Compound & Space group & System & Method & Wavenumber of the lowest-lying optical phonon at the Brillouin zone centre (negative if imaginary) [cm⁻¹] \\
\hline
PuRh3 & Pm-3m, No. 221 & (111) plane strained biaxially by +3.6% & SG4 & 69.60 \\
Cd3Zn5S6Te2 & P3m1, No. 156 & - & SevenNet-0+D3(BJ) (machine-learned potential) & 13.97 \\
Li2CdGeSe2Te2 & Fmm2 & - & SevenNet-0 (machine-learned potential) & 23.92 \\
Pu & Fddd & +2.4% biaxial strain in the (010) plane & DFT (PBEsol) & 137.2 \\